gas-phase dissociative ionization e⁻ + nBu → nPr + CH2⁺ + 2 e⁻, parent molecule: butyl radical by r²SCAN-D4//ωB97X-D3(BJ) (remark: not checked against measurements) => 0 K thermochemical threshold energy 14.55 eV
InGaZnO4 in the amorphous state, H atom (neighbours In at 1.75 Å (which has 4 O), Zn at 1.99 Å (3 O); nearest O at 2.54 and 2.60 Å) at an O vacancy holding one H (charge -1; as H on metal; the missing O was bonded to 3 In and 1 Zn; nearest metals Zn at 1.6 Å, In at 2.0 Å, In at 2.3 Å, In at 2.5 Å and Ga at 3.6 Å) by HSE06 on r²SCAN geometries (remark: such values missed their lab check, which had only other elements; a learned potential made the glass; metals trap two of the electrons, and in HSE06 such forms are almost never as stable as charge +1) => C_Q(²H) 0.054 MHz, electric field gradient asymmetry parameter 0.18
aqueous cleavage of the Si-O bond of SiF2-O in the ring SiF2O(SiH2O)4 (a cluster model of SiO2) by acid hydrolysis with H3O⁺, 3 additional explicit H₂O, etchant at 1 mol L⁻¹, alternative pathway (associative) rather than the lowest found by ωB97M-V/SMD//B3LYP-D4 (remark: this method missed its lab check; probably too high, as the hydronium must stay beside the bond) => Δ‡G at 25 °C (greatest increase from the reactants or any preceding local minimum) 78.4 kJ/mol
gaseous SnCl3(NiPr2), name: trichloro(diisopropylamido)tin by binary-encounter-Bethe (BEB) theory on Hartree-Fock orbitals with an ωB97M-V threshold (remark: not checked against measurements) => rate coefficient for ionization by electron impact (Maxwell–Boltzmann distribution, k_BT_e = 2 eV) 5e-16 m³/s, rate coefficient for ionization by electron impact (Maxwell–Boltzmann distribution, k_BT_e = 3 eV) 4.4e-15 m³/s, rate coefficient for ionization by electron impact (Maxwell–Boltzmann distribution, k_BT_e = 5 eV) 3.2e-14 m³/s, rate coefficient for ionization by electron impact (Maxwell–Boltzmann distribution, k_BT_e = 10 eV) 1.9e-13 m³/s
electron-induced dipolar dissociation of gaseous HO2 into H⁻ and O2⁺, parent molecule: hydroperoxyl radical by CCSD(T)//ωB97X-D3(BJ) (remark: not checked against measurements) => 0 K thermochemical threshold energy 13.36 eV
gas-phase dissociation Cr(acac)⁺ → Cr + acac⁺ (rearranged), acac: acetylacetonato by ωB97M-V//ωB97X-D3(BJ) (remark: not checked against measurements) => ΔE of dissociation at 0 K 6.21 eV
SrTiO3 perovskite (2 Sc_Ti + 1 O vacancy per 4 f.u.), T = 0 K, single domain, strain fixed at the zero-stress geometry, most favorable configuration found, SG Cm, pseudocubic a ≤ b ≤ c by r²SCAN+rVV10 with PBEsol's Born charges and ε∞ (remark: this method missed its lab check; omits the quantum motion that keeps real SrTiO3 non-polar) => minimum principal static relative permittivity 25.4, second-largest eigenvalue of the total (electronic + ionic) dielectric tensor 28.3, largest principal component of the total (electronic + ionic) static dielectric tensor 29.0
Al(N(CH3)2)(acac)* → Al(acac)* + N(CH3)2* on the Al/Rh-terminated RhAl(110) surface, acac: acetylacetonate by harmonic transition-state theory on r²SCAN+rVV10//rev-vdW-DF2 (remark: the same calculation in rev-vdW-DF2 missed its lab check on barriers) => log10 k_f(200 °C) in s⁻¹ 1.5, log10 k_f(300 °C) in s⁻¹ 3.7, log10 k_f(400 °C) in s⁻¹ 5.2, common logarithm of the rate constant of the back reaction in s⁻¹ per site, at 300 °C and unit coverages 7.5
In2O3 (Ia-3) with La on 6.25% of the In sites (1.9×10²¹ cm⁻³), periodic array of neutral dopants, site beside 6 O, at the undoped r2SCAN lattice, site symmetry 2, no spin-orbit coupling by LAK on r²SCAN geometries (remark: not checked against measurements; another form is close in energy, and other methods may prefer it) => host-band free-carrier density normalised to the dopant density 0.00
fcc Cu Σ3 [1-10] ATGB with (331)/(5 5 11) planes by DFT-r2SCAN (remark: this method missed its lab check) => GB energy 0.337 J/m^2, ΔV/A 0.10 Å
Si-centred dangling bond with mixed Si₂Ge back-bonding near SiO2 on Si-strained Si0.5Ge0.5(001), 0.8 Å into the Si0.5Ge0.5 from interface 2, total charge 0, reaction: Si• + HF → Si-F + H by r²SCAN+rVV10 (remark: one path at one site in one model; the released atom ends up bonded, not free; not checked against measurements) => energy of the initial state with respect to the neutral dangling bond plus free HF -0.27 eV, relative energy of the transition state (zero: separated neutral dangling bond and HF gas molecule) 0.95 eV, ΔE_FS vs. DB⁰ + HF(g) -1.13 eV, reaction energy referenced to isolated reactants, with the products fully separated 0.25 eV
InP (#216), substitutional Si solute on the In site at a coherent (111) twin boundary, rotation-type twin, total supercell charge +1 by HSE06 on r²SCAN geometries (VASP) (remark: not checked against measurements; uncertain by about 0.005 eV from the potential step across the fault) => dopant segregation energy at the site closest to the fault plane, taken from the side of the polar fault with the lower dopant energy, negative values meaning segregation is favored 0.034 eV, minimum segregation energy over sites near the planar fault, for the side of the polar fault on which the defect has the lower energy, negative if bound to the fault -0.011 eV
an extra Cu atom in densified amorphous SiO2, charge 0, mean over cells' lowest sites by DD-PBE0 on r²SCAN geometries (remark: not checked against measurements; the glass is a bond-switching model) => solution energy relative to a free copper atom 0.21 eV
gaseous In(guan), guan: N,N'-diisopropyl-2-dimethylamidoguanidinato by PBE0-D3(BJ) => μ 3.05 D, HOMO eigenvalue -5.48 eV, calculated H-L gap 4.52 eV, ZPE 758.5 kJ/mol, standard absolute molar entropy, 298 K 548 J/(mol K), harmonic IR peak position of the most intense band 1524 cm⁻¹
HfPtAl (#189), r²SCAN geometry by r²SCAN+SOC => ballistic conductance per unit area across the (0001) plane 0.617 ×10¹⁵ S/m², ballistic conductance per unit area across the (10-10) plane 0.280 ×10¹⁵ S/m², ballistic conductance per unit area across the (11-20) plane 0.275 ×10¹⁵ S/m², ballistic conductance per unit area across the (10-11) plane 0.550 ×10¹⁵ S/m²
rutile TiO2 with 1 Mg for Ti and 2 F for O in 8 formula units, lowest arrangement found, stress-free, space group C2/m, the ideal rutile cell's axes a ≤ b by PBEsol on r²SCAN+rVV10 geometries (remark: not checked against measurements) => mean Ti Born charge Z* parallel to a 5.58 e, average Z*_bb(Ti) 5.58 e, average Born effective charge of Ti along the c axis 6.95 e, mean Mg Born charge Z* parallel to a 2.46 e, average Z*_bb(Mg) 2.46 e, average Born effective charge of Mg along the c axis 2.57 e